First-principles data

compound  symmetry  system  theory  remark  result
a-Si3N4 slab terminated by NH2 (4.3 nm⁻²) and NH (4.3 nm⁻²)  -  reaction N-H* + Ta(NtBu)(NMe2)3 → N-Ta(NtBu)(NMe2)2* + HNMe2 (Ta(NtBu)(NMe2)3 = (tert-butylimido)tris(dimethylamido)tantalum), 10 Pa gas pressure, 1.16 nm² cell  transition-state theory on rev-vdW-DF2//r2SCAN+rVV10  this method missed its lab check on sticking probabilities; crowded by its periodic images; its edge-sharing tetrahedra may be unusually reactive; one patch of a glass that a learned potential made; the slab has a lower form  Arrhenius activation energy at 250 °C, relative to the adsorbed state 0.47 eV; log10 of the first-order rate constant for reaction of the adsorbed species, in s⁻¹, at 250 °C 6.6; base-10 logarithm of the reverse rate coefficient in s⁻¹ at 250 °C 7.2; lg of the reactive collision probability at the surface at 250 °C -4.3
a-SiO2 (4.1 OH/nm²)  -  reaction O-H* + Mo(NtBu)2(NMe2)2 → O-Mo(NtBu)2(NMe2)* + HNMe2 (Mo(NtBu)2(NMe2)2 = bis(tert-butylimido)bis(dimethylamido)molybdenum) at a full inhibitor layer of acetic acid (bound by AcOH + OH* → C2H3O2* + H2O; 3.4 per nm²), less one molecule per cell,, in-plane cell area 1.45 nm²  rev-vdW-DF2//r2SCAN+rVV10  not checked against measurements; one patch of a glass that a learned potential made; the slab has a lower form  final-state energy with products adsorbed, relative to reactants at infinite separation -1.25 eV
O atom elimination from ZrOBr2 upon gas-phase electron capture to leave the ZrBr2⁻ anion  -  -  r2SCAN-D4//ωB97X-D3(BJ)  not checked against measurements; a ground state's spin is unsure  thermodynamic threshold energy at 0 K 6.39 eV
amorphous In2O3  -  O atom (bonded to 4 In at 2.08 to 2.39 Å), defect-free, quenched sample 1  HSE06 on r2SCAN geometries  such values missed their lab check; a learned potential made the glass  C_Q(¹⁷O) 2.08 MHz
HfSiO4  I41/amd  In on Hf's site, with the pure elements as reservoirs  HSE06 hybrid DFT  a lower state may be missing; a hybrid suits this metal reservoir poorly; not checked against measurements  formation energy for EF in the middle of the band gap 6.41 eV; most stable charge state with the Fermi level at midgap -1 e; E_f(q = +1, EF = E_VBM) 8.98 eV; E_f(q = -1, EF = E_VBM) 10.02 eV
Si3Ge:B (P-4m2, [B] = 2.5×10²⁰ cm⁻³, 2.08% of Ge sites)  -  ordered alloy, neutral dopants in a periodic supercell, undoped r2SCAN lattice parameters, without SOC  LAK on r2SCAN geometries  the same calculation in HSE06 missed its lab check  hole optical effective mass 0.334 m₀; bare plasma energy 1.02 eV
the reaction AlH2(N(CH3)2)* → AlH(N(CH3)2)* + H* on Al/Co-terminated CoAl(110)  -  -  harmonic transition-state theory on r2SCAN+rVV10//rev-vdW-DF2  the same calculation in rev-vdW-DF2 missed its lab check on barriers; the slab's lower magnetic state isn't used  log₁₀ of the forward rate constant kf (s⁻¹) at 200 °C 13.0; log₁₀ of the forward rate constant kf (s⁻¹) at 300 °C 13.1; log₁₀ of the forward rate constant kf (s⁻¹) at 400 °C 13.1; lg(k_rev/s⁻¹) at 300 °C, site-normalised, unit coverages 11.8; log10 of the fraction of gas-phase collisions with the surface that lead to reaction at 300 °C 0.0
amorphous fluorinated silicon oxide (SiOF) with 7 at.% fluorine (simulation cell Si36F8O68)  -  one HF molecule, single-cell bottleneck, center-to-nearest-atom distance 2.65 Å in the pristine glass, closest approach 2.19 Å between H and O  PBE0-D3(BJ) on r2SCAN+rVV10 geometries  not checked against measurements; the glass is a bond-switching model; the gas only turns or shifts at the saddle  Ea for permeation (highest transition state on the easiest route through the glass vs. the free gas) -0.10 eV; diffusion barrier (highest point on the lowest-barrier path through the glass, relative to the lowest-energy site) 0.26 eV
Ir atom occupying an Ta site in amorphous Ta36Si14N50  -  average over sites  r2SCAN meta-GGA  not checked against measurements; a learned potential made the glass; some hops end in hardly any well; only 1 site gave a value; sites were chosen for an easy hop of the host's atom  vacancy exchange barrier with a neighboring Ta vacancy 1.92 eV
amorphous InGaZnO4 quenched at 3 K/ps  -  In atom (bonded to 6 O; to 5 O without the defect; 2.69 Å from the defect) at interstitial H (charge +1; as a hydroxyl; nearest metals Ga at 2.5 Å, Ga at 2.6 Å, In at 2.6 Å, In at 2.7 Å and In at 2.7 Å)  r2SCAN meta-GGA  such values missed their lab check, which had only other elements; a learned potential made the glass; the sign means little, as η is near 1  C_Q (e²qQ/h) of ¹¹⁵In -286 MHz; asymmetry parameter of the nuclear quadrupole interaction 0.97
decomposition of surface-bound OOH to surface-bound OH and oxygen adatom on W(110)  -  -  harmonic transition-state theory on RPBE//rev-vdW-DF2  the saddle is mainly another motion than the bond's breaking  log₁₀ of the forward rate constant kf (s⁻¹) at 200 °C 12.1; log₁₀ of the forward rate constant kf (s⁻¹) at 300 °C 12.1; log₁₀ of the forward rate constant kf (s⁻¹) at 400 °C 12.1; lg(k_rev/s⁻¹) at 300 °C, site-normalised, unit coverages -30.1
oxidation of the Si-Si bond in the silicon cluster model SiH(SiH3)(OH)-SiH3 by H2O2 in aqueous solution  -  +3 explicit H2O, 1 M etchant, 1-step oxidation  r2SCAN-D4/SMD//B3LYP-D4  this method missed its lab check; a lower path may exist  Gibbs energy of activation at 25 °C taken as the largest increase from the reactants or any preceding minimum 63.5 kJ mol⁻¹; log10 of the per-bond transition state theory rate in s⁻¹ at 25 °C in 1 M etchant 1.7
BN  F-43m  vacancy of N, charge 0, spin 1/2, about D2d symmetry, nucleus: B with 3 N at 1.53 to 1.60 Å, with the most spin, mean of 4 alike  DD-PBE0 on HSE06 geometries  the sign means little, as η is near 1  e²qQ/h for ¹¹B 0.79 MHz
reaction SiF3(NHSiH3) + H2O → SiH3(NH2) + SiF3(OH) in aqueous solution  -  undissociated species, c = 1 mol/L, pure H2O as implicit solvent only  PBE0-D3(BJ)/SMD//B3LYP-D4  checked against only a few measurements  Gibbs free energy change for the reaction at 25 °C -28.5 kJ mol⁻¹
gaseous SnCl4(PH3)⁺  -  doublet, in loosely held pieces, cation of: tetrachloro(phosphine)tin  ωB97X-D3(BJ)  DFT may falsely share the charge between the ion's pieces  zero-point energy EZP 0.865 eV
wurtzite Al0.67Sc0.33N with Zn on 12.5% of the cation sites and compensating vacancies on 4.17% of the N sites  -  stress-free, one quasi-random Al26Sc16Zn6N46 cell  HSE06 on r2SCAN+rVV10 geometries  this method missed its lab check  calculated energy gap (counting any defect levels) 2.0 eV
gaseous CHFI  -  name: fluoroiodomethyl radical  B2GP-PLYP-D3(BJ)//ωB97X-D3(BJ)  -  IE_ad 8.07 eV
Si-terminated CoSi2(111) surface with one Si atom at 6.1 Å depth replaced by P  -  -  BEEF-vdW on rescaled rev-vdW-DF2 geometries  the same calculation in rev-vdW-DF2 missed its lab check on pure metals; the thin clean slab is slightly more stable with its upper planes slid  ΔE_sub (P from PH3(g) − 3/2 H2(g), Si to Si(s)) -0.05 eV
Mo(CO)6 on β-Ga2O3(010) with a fluorinated surface of 2.9 terminal and 8.7 bridging F per nm²  -  non-dissociative adsorption, θ = 0.73 nm⁻²  r2SCAN+rVV10  not checked against measurements; the surface is metastable, as it has a lower form  adsorbate binding energy Eb (more negative = stronger binding) -1.08 eV
N out-diffusion at the Mo(110) surface  -  6 N adatoms per cell (10.7 nm⁻²), the most weakly bound one resurfacing from its preferred site at most 2.15 Å deep to its preferred surface site while the rest remain adsorbed  r2SCAN+rVV10 on rescaled rev-vdW-DF2 geometries  not checked against measurements; the saddle leads to a state with another adatom moved  overall activation energy (no ZPE) 1.74 eV
Si(001) surface covered with SiO2  -  Si dangling bond (backed by three Si, a model of the Pb1 centre) with added SH near the interface, located in Si, interface 2 at a distance of 0.7 Å  HSE06 hybrid DFT  one site in one model  net spin magnetic moment in charge state 0 0.00 Bohr magnetons
reaction Ti(N(CH3)2)2Cl2(g) + 3 SiH4(g) → TiSi2(s) + 2 CH3NCH2(g) + SiCl2(g) + 7 H2(g)  -  -  r2SCAN+rVV10//rev-vdW-DF2  this method missed its lab check, putting depositions too far uphill  electronic energy change of the reaction, ΔE 4.72 eV; free energy change of the reaction at 200 °C, 1 bar of each gas 0.68 eV; free energy change of the reaction at 300 °C, 1 bar of each gas -0.04 eV; free energy change of the reaction at 400 °C, 1 bar of each gas -0.77 eV
reactant complex of the gas-phase ligand exchange Ru(EtCp)2 + AlCl3 → Ru(EtCp)Cl + Al(EtCp)Cl2  -  multiplicity: singlet  ωB97X-D3(BJ)  -  S − ΣS(free reactants) at 298 K, 1 bar -172.8 J/(mol K); Hirshfeld fragment charge (first reactant) 0.32 e
bare InP(110)  -  S atom (bonded to H and C, and to In of the surface) of intact adsorbed EtSH, coverage 0.68 per nm²  HSE06 ΔSCF on r2SCAN+rVV10 geometries  not checked against measurements  ΔBE(S 2p3/2) vs. S bonded to H and C in EtSH(g) -0.50 eV
amorphous mixed oxide of indium, gallium and zinc in the atomic proportions 3:2:1  -  O atom (bonded to 3 In and 1 Ga at 1.88 to 2.27 Å), pristine structure from quench run 1  r2SCAN meta-GGA  such values missed their lab check; a learned potential made the glass; the sign means little, as η is near 1  C_Q(¹⁷O) 1.78 MHz; asymmetry parameter of the nuclear quadrupole interaction 0.97
monoclinic zirconia  -  point defect H_i, net spin moment: 1 μB for charge 0, 0 μB for charge -1, metastable defect configuration for charge -1  DD-r2SCAN  one charge is never the lowest (negative U)  mass-weighted lattice relaxation ΔQ between the 0 and -1 charge states 1.59 amu^½ Å; ΔR_max between charge states 0 and -1 0.13 Å
amorphous In-Zn mixed oxide with a molar In-to-Zn ratio of 1:3  -  O atom (neighbours In at 2.06 Å (which has 6 O), In at 2.07 Å (4 O), In at 2.25 Å (6 O); 2.73 Å from the defect) at an O vacancy (charge +1; the missing O was bonded to 1 In and 3 Zn; nearest metals In at 1.9 Å, Zn at 2.2 Å, Zn at 2.5 Å, Zn at 2.5 Å and In at 3.3 Å)  r2SCAN meta-GGA  not checked against measurements; a learned potential made the glass; it may ionize in a larger cell; this form is never the stable one in HSE06  ¹⁷O a_iso -64.7 MHz; smallest-magnitude principal value of the ¹⁷O hyperfine tensor -56.7 MHz; ¹⁷O hyperfine principal value (intermediate in magnitude) -56.9 MHz; ¹⁷O hyperfine principal value (largest in magnitude) -80.6 MHz
gas-phase EI fragmentation pathway SiF2(OH) + e⁻ → [SiF2]⁺ + OH + 2e⁻  -  -  CCSD(T)//ωB97X-D3(BJ)  not checked against measurements  thermodynamic threshold energy at 0 K 14.17 eV
rutile TiO2 with 1 Al for Ti and 1 F for O in 8 formula units  -  lowest arrangement found, (110) film clamped to the lattice of SnO2, space group P1, the ideal rutile cell's axes a ≤ b  GGA-PBEsol  not checked against measurements  lattice parameter along the a axis 4.575 Å; b 4.600 Å; unit-cell dimension c 3.212 Å; unit-cell volume per formula unit (V/Z) 33.72 Å³; maximum lattice angle deviation from 90° 3.6 degrees
YAG (YAG)  Ia-3d  point defect B_Al, Wyckoff 24d, CN = 4 (O), d_avg = 1.77 Å  r2SCAN with HSE06 band edges  -  highest thermodynamically stable charge state 2 e; lowest stable charge state 0.00 e
titanium  P63/mmc  vacancy-trapped hydrogen, nearest neighbors of H: 5 Ti  RPBE on rescaled r2SCAN geometries  -  Eb of interstitial H to the vacancy (no ZPE, Eb > 0 for attraction) 0.25 eV; Eb(H–vacancy) for interstitial H (positive = bound, incl. r²SCAN ZPE) 0.23 eV
Al solute atom in the Σ7 (321)/[-111] symmetric tilt GB in face-centred cubic Cu  -  substitutional at a Cu site 1.1 Å from the GB plane, one solute per 0.96 nm²  r2SCAN meta-GGA  this method missed its lab check  solute segregation energy, referenced to a substitutional site in bulk Cu (negative values favour segregation) -0.03 eV